Relaxed structures from a DFT study of one Pb atom on free-standing monolayer 1H-MoSe2 with one Mo vacancy

They can include metastable forms and reference structures, such as a clean host or a free molecule. Learned potentials proposed many of the starting structures, and made any amorphous part.

A slab (Mo26PbSe54), relaxed in r2SCAN+rVV10:
81
Lattice="14.8664 8.5831 0 -14.8664 8.5831 0 0 0 17" pbc="T T F"
Se -4.937 4.738 6.033
Se -8.245 4.762 6.01
Se 4.94 4.753 6.027
Se 8.254 4.772 6.029
Se -9.889 7.631 6.043
Se -6.59 7.616 5.994
Se -3.288 7.628 6.001
Se -0.004 7.623 6.016
Se 3.287 7.635 5.997
Se 6.598 7.618 6.005
Se -8.278 10.495 6.024
Se -4.964 10.494 6.003
Se -1.644 10.52 6.02
Se 1.627 10.52 6.015
Se 4.965 10.489 5.995
Se 8.283 10.485 6.035
Se 3.318 13.35 6.038
Se 3.263 1.888 6.11
Se -1.642 4.723 6.078
Se 1.641 4.743 6.066
Se 9.919 7.635 6.091
Se 11.606 10.451 6.148
Se -3.316 13.366 6.075
Se -0.017 13.45 6.108
Se -13.18 7.65 6.233
Se 0.01 1.776 6.331
Se 13.311 7.714 6.47
Mo 4.952 2.862 7.712
Mo -9.874 5.706 7.691
Mo -6.594 5.716 7.668
Mo -3.309 5.745 7.683
Mo -0.001 5.741 7.71
Mo 6.59 5.718 7.677
Mo 9.871 5.706 7.73
Mo 3.308 5.751 7.679
Mo -8.21 8.577 7.672
Mo -4.948 8.578 7.653
Mo -1.648 8.598 7.666
Mo 1.644 8.599 7.662
Mo 4.944 8.582 7.653
Mo 8.208 8.579 7.693
Mo -6.617 11.439 7.673
Mo -3.322 11.416 7.682
Mo 3.317 11.42 7.665
Mo 6.613 11.439 7.669
Mo 9.908 11.44 7.732
Mo -0.008 11.472 7.699
Mo 1.727 14.284 7.746
Mo -1.684 2.898 7.825
Mo 1.674 2.912 7.801
Mo -11.456 8.578 7.776
Mo -1.742 14.282 7.807
Mo 11.452 8.582 7.859
Se -8.229 4.751 9.336
Se -4.961 4.793 9.35
Se 4.949 4.785 9.347
Se -6.57 7.621 9.326
Se 6.555 7.622 9.335
Se -3.302 7.657 9.325
Se 0 7.667 9.336
Se 3.298 7.662 9.323
Se -8.242 10.482 9.342
Se -4.975 10.462 9.327
Se -1.654 10.488 9.341
Se 1.651 10.493 9.331
Se 4.963 10.473 9.321
Se 8.211 4.742 9.353
Se -1.684 4.873 9.388
Se 1.684 4.87 9.383
Se -9.778 7.601 9.37
Se 9.749 7.598 9.418
Se -11.53 10.498 9.417
Se 8.224 10.488 9.355
Se -3.395 13.252 9.396
Se 3.38 13.273 9.353
Se 0.016 13.373 9.39
Se -3.347 1.944 9.464
Se -12.849 7.438 9.587
Se 0.001 2.299 9.654
Se 12.787 7.402 9.72
Pb 0 17.128 11.006

A slab (Mo26PbSe54), relaxed in r2SCAN+rVV10:
81
Lattice="14.8664 8.5831 0 -14.8664 8.5831 0 0 0 17" pbc="T T F"
Se -4.936 4.747 6.019
Se 4.937 4.75 6.033
Se -8.264 4.774 6.015
Se 8.244 4.759 6.009
Se -6.618 7.616 5.999
Se -3.299 7.634 6.002
Se 0.003 7.631 6.028
Se 3.296 7.642 6.004
Se 6.6 7.621 5.994
Se 9.902 7.617 6.037
Se -8.297 10.489 6.031
Se -4.978 10.482 5.993
Se -1.64 10.504 6.023
Se 1.644 10.511 6.026
Se 4.967 10.501 5.996
Se 8.296 10.496 6.014
Se -3.315 13.332 6.042
Se -3.213 1.872 6.107
Se 3.245 1.887 6.146
Se -1.635 4.769 6.075
Se 1.65 4.757 6.09
Se -9.957 7.642 6.076
Se 0.002 13.396 6.109
Se 3.286 13.371 6.064
Se -1.653 16.174 6.233
Se 1.533 16.267 6.329
Se 0.021 1.78 6.469
Mo -4.93 2.855 7.698
Mo 4.95 2.866 7.73
Mo -9.895 5.712 7.708
Mo -6.598 5.711 7.665
Mo 6.598 5.718 7.667
Mo -3.321 5.751 7.682
Mo 0.004 5.763 7.729
Mo 3.323 5.767 7.691
Mo 11.505 8.531 7.747
Mo -8.239 8.576 7.681
Mo -4.965 8.579 7.652
Mo -1.654 8.593 7.672
Mo 1.655 8.599 7.676
Mo 4.959 8.592 7.652
Mo 8.23 8.583 7.664
Mo -6.621 11.435 7.666
Mo -3.335 11.405 7.671
Mo 0.001 11.446 7.711
Mo 3.325 11.425 7.678
Mo 6.623 11.442 7.661
Mo -4.989 14.281 7.69
Mo -1.632 2.949 7.808
Mo -11.516 8.59 7.823
Mo -1.712 14.217 7.774
Mo 1.684 14.259 7.799
Mo 1.701 2.955 7.857
Se 8.227 4.749 9.335
Se -4.958 4.771 9.341
Se -6.586 7.614 9.324
Se 6.587 7.63 9.319
Se -3.32 7.66 9.326
Se 3.321 7.677 9.334
Se -8.238 10.483 9.348
Se -4.984 10.462 9.325
Se -1.67 10.48 9.341
Se 1.668 10.487 9.345
Se 4.985 10.478 9.322
Se 8.26 10.489 9.33
Se 6.638 13.332 9.335
Se 4.969 4.798 9.354
Se -1.694 4.897 9.395
Se 1.703 4.922 9.416
Se -9.806 7.604 9.386
Se 9.803 7.602 9.353
Se -0.001 7.683 9.352
Se 11.569 10.466 9.392
Se -3.396 13.251 9.369
Se -0.012 13.32 9.415
Se 3.375 13.271 9.382
Se -11.512 10.508 9.461
Se -1.999 15.994 9.585
Se 0.015 2.388 9.719
Se 1.99 16.015 9.652
Pb -0.032 0.017 11.007

A slab (Mo26PbSe54), relaxed in r2SCAN+rVV10:
81
Lattice="14.8664 8.5831 0 -14.8664 8.5831 0 0 0 17" pbc="T T F"
Se 0.009 2.191 6.813
Se -8.213 4.742 6.843
Se 8.209 4.74 6.842
Se -4.935 4.762 6.842
Se 4.934 4.768 6.843
Se -1.669 4.885 6.814
Se 1.673 4.891 6.817
Se -12.97 7.496 6.815
Se -9.797 7.587 6.816
Se -6.573 7.607 6.833
Se 6.571 7.612 6.835
Se 9.791 7.584 6.816
Se -3.303 7.664 6.835
Se 0 7.683 6.843
Se 3.302 7.672 6.833
Se -8.271 10.473 6.843
Se -4.99 10.467 6.834
Se -1.661 10.508 6.842
Se 1.657 10.512 6.842
Se 4.986 10.475 6.835
Se 8.271 10.475 6.842
Se -3.404 13.269 6.816
Se 3.395 13.279 6.814
Se -1.91 16.061 6.81
Se 3.289 1.9 6.87
Se 11.585 10.476 6.873
Se -0.003 13.377 6.873
Mo 4.948 2.858 8.501
Mo -1.683 3.041 8.5
Mo 1.692 3.043 8.5
Mo -9.857 5.691 8.501
Mo -6.575 5.711 8.501
Mo 6.574 5.713 8.502
Mo 9.85 5.687 8.501
Mo -3.305 5.774 8.501
Mo 0 5.786 8.501
Mo 3.306 5.786 8.501
Mo -11.388 8.528 8.5
Mo 11.383 8.518 8.501
Mo -8.205 8.554 8.501
Mo -4.956 8.579 8.501
Mo -1.659 8.615 8.501
Mo 1.659 8.618 8.502
Mo 4.952 8.586 8.502
Mo 8.205 8.558 8.502
Pb 14.857 8.581 8.498
Mo -6.632 11.42 8.501
Mo -3.354 11.409 8.501
Mo 3.348 11.418 8.502
Mo 6.631 11.423 8.502
Mo 9.918 11.438 8.501
Mo -0.003 11.453 8.501
Mo -1.799 14.181 8.501
Mo 1.791 14.188 8.501
Se 3.289 1.899 10.13
Se 11.585 10.476 10.129
Se -0.003 13.377 10.129
Se 0.009 2.189 10.186
Se -8.214 4.742 10.16
Se 8.209 4.74 10.161
Se -4.935 4.762 10.161
Se 4.934 4.768 10.159
Se -1.669 4.884 10.188
Se 1.673 4.891 10.185
Se -12.972 7.497 10.185
Se -9.797 7.587 10.185
Se -6.574 7.607 10.17
Se 6.571 7.612 10.169
Se 9.792 7.584 10.187
Se -3.303 7.664 10.168
Se 0 7.683 10.16
Se 3.302 7.672 10.17
Se -8.272 10.473 10.159
Se -4.99 10.467 10.169
Se -1.66 10.508 10.161
Se 1.657 10.512 10.161
Se 4.986 10.475 10.168
Se 8.271 10.475 10.161
Se -3.403 13.27 10.186
Se 3.395 13.28 10.188
Se -1.908 16.062 10.19
